Simulation summary

formula  space group  case  theory  average nearest-neighbor distance ⟨d_NN⟩ [angstrom]  shortest Br–neighbor distance in the first coordination shell [angstrom]  longest Br bond length in the first coordination shell [angstrom]
rock-salt LiBr  Fm-3m  +1.8% shear strain between [001] and [110]  DFT-PBE  2.756  2.756  2.756